DFT results

DD-RSH-CAM with spin-orbit coupling run on defect chalcopyrite CdAl2Te4 finished: computed bandgap difference (lowest direct − fundamental, DD-RSH-CAM) = 0.02 eV
DD-RSH-CAM with spin-orbit coupling run on rhombohedral Cs2GeTe3O12 (R-3m, rhombohedral) finished: computed bandgap difference (lowest direct − fundamental, DD-RSH-CAM) = 0.29 eV
DD-RSH-CAM run on tetragonal Ca2BeN2 (I4/mmm, tetragonal) finished: computed bandgap difference (lowest direct − fundamental, DD-RSH-CAM) = 0.08 eV
DD-RSH-CAM with spin-orbit coupling run on trigonal NaAg2SbS4 (P3221, trigonal) finished: computed bandgap difference (lowest direct − fundamental, DD-RSH-CAM) = 0.21 eV
DD-RSH-CAM with spin-orbit coupling run on rhombohedral ZnGaSbTe (R3m, rhombohedral) finished: computed bandgap difference (lowest direct − fundamental, DD-RSH-CAM) = 0.00 eV
DD-RSH-CAM run on HP3-silicon(IV) sulfide finished: computed bandgap difference (lowest direct − fundamental, DD-RSH-CAM) = 0.00 eV
DD-RSH-CAM with spin-orbit coupling run on monoclinic La4Mg3O9 (Cc, monoclinic) finished: computed bandgap difference (lowest direct − fundamental, DD-RSH-CAM) = 0.00 eV
DD-RSH-CAM with spin-orbit coupling run on cubic GeSi7 (I213, cubic) finished: computed bandgap difference (lowest direct − fundamental, DD-RSH-CAM) = 0.12 eV